Computed values

Q: What does PBEsol give for a Cl atom occupying a S lattice site (Cl_S) in B1 YS (1 in 16)?
A: The substitutional energy is 1.5 eV.

Q: What does r²SCAN+SOC give for Be substituting for Ag in AgGaTe2 [I-42d] (1 in 8) (remark: doubtful)?
A: The substitutional energy is 0.7 eV.

Task: estimate the r²SCAN result for a Ta atom occupying a Sn lattice site (Ta_Sn) in chalcopyrite SnZnSb2 (1 in 8).
Answer: substitutional energy 2.1 eV

Task: estimate the AM05 result for Bi substituting for Pd in Pd3In7 [Im-3m] (1 in 12) (remark: doubtful: it includes the strain energy of another functional's geometry).
Answer: substitutional energy 2.6 eV

Task: estimate the PBEsol result for a Si atom occupying a S lattice site (Si_S) in famatinite Cu3SbS4 (1 in 16).
Answer: substitutional energy 1.6 eV

Task: estimate the WC result for a Pd atom occupying a Fe lattice site (Pd_Fe) in awaruite (FeNi3) (1 in 8) (remark: doubtful: it includes the strain energy of another functional's geometry).
Answer: substitutional energy 0.6 eV

Q: What does r²SCAN+SOC give for a Zr atom occupying a Ta lattice site (Zr_Ta) in NbTa2B6 [P-31m] (1 in 6)?
A: The substitutional energy is -1.1 eV.

Task: estimate the r²SCAN result for a Ca atom occupying a Ru lattice site (Ca_Ru) in RuB2 [Pmmn] (1 in 8).
Answer: substitutional energy 4.6 eV

Task: estimate the PBEsol result for an Ag atom occupying a Pd lattice site (Ag_Pd) (15-fold site) in Pd4V3 [Cmmm] (1 in 16).
Answer: substitutional energy 0.4 eV

Task: estimate the HSE06 result for a Mo atom occupying a Ti lattice site (Mo_Ti) in rhombohedral TiBaO3 [R3m] (1 in 7) (remark: doubtful: it includes the strain energy of another functional's geometry).
Answer: substitutional energy 5.2 eV

Task: estimate the PBEsol result for a Nb atom occupying a Zr lattice site (Nb_Zr) in ZrSiC2 [P3m1] (1 in 9) (remark: doubtful).
Answer: substitutional energy 0.6 eV

Task: estimate the MACE-MPA-0 (machine-learned potential) result for an Au atom occupying a Ni lattice site (Au_Ni) (5-fold site) in Ni3YSi3 [I4/mmm] (1 in 12).
Answer: substitutional energy 1.1 eV

Q: What does r²SCAN give for a W atom occupying a vanadium lattice site (W_V) in zircon-type VScO4 [I4_1/amd] (1 in 6) (remark: doubtful)?
A: The substitutional energy is 2.4 eV.

Task: estimate the PBEsol result for Ca substituting for W in WP2 [Cmc21] (1 in 12).
Answer: substitutional energy 1.7 eV

Task: estimate the r²SCAN+SOC result for an As atom occupying a Sb lattice site (As_Sb) (site 1 of 3) in ordered InP0.625Sb0.375 [P1] (1 in 6) (remark: doubtful: it includes the strain energy of another functional's geometry).
Answer: substitutional energy -0.4 eV

Q: What does MACE-MPA-0+D3(BJ) (machine-learned potential) give for Sc substituting for Zn (site 2 of 2) in Zn3Ta2O8 [C2/c] (1 in 6)?
A: The substitutional energy is -4.1 eV.

Q: What does r²SCAN give for a Br atom occupying a Se lattice site (Br_Se) (site 1 of 4) in HfSeTe [P3m1] (1 in 16) (remark: doubtful: it includes the strain energy of another functional's geometry)?
A: The substitutional energy is 0.3 eV.

Task: estimate the PBEsol result for a Cu atom occupying a Pd lattice site (Cu_Pd) (next to 4 Ag and 8 Pd) in AgAuPd6 [P4/mmm] (1 in 24).
Answer: substitutional energy -0.1 eV

Task: estimate the LDA result for a Pt atom occupying an Au lattice site (Pt_Au) in Au2NiSc3 [P4/mmm] (1 in 8) (remark: doubtful: it includes the strain energy of another functional's geometry).
Answer: substitutional energy -0.8 eV

Q: What does PET-OMat-S (machine-learned potential) give for a Ni atom occupying a Co lattice site (Ni_Co) in CoRuTaMg [F-43m] (1 in 8)?
A: The substitutional energy is 0.0 eV.

Task: estimate the PET-OMat-S (machine-learned potential) result for a Si atom occupying a Ga lattice site (Si_Ga) (12-fold site) in Ga6Cu4La [P-6m2] (1 in 18).
Answer: substitutional energy 0.5 eV

Q: What does r²SCAN give for a Mg atom occupying a Sn lattice site (Mg_Sn) in Sn2Ru [I4/mcm] (1 in 16)?
A: The substitutional energy is 0.0 eV.

Task: estimate the r²SCAN result for Pt substituting for Au in Zr2AuAl2 [P4/mbm] (1 in 8).
Answer: substitutional energy -1.2 eV

Task: estimate the GAM result for a Sn atom occupying a P lattice site (Sn_P) in rock-salt InP (1 in 27) (remark: doubtful).
Answer: substitutional energy 0.1 eV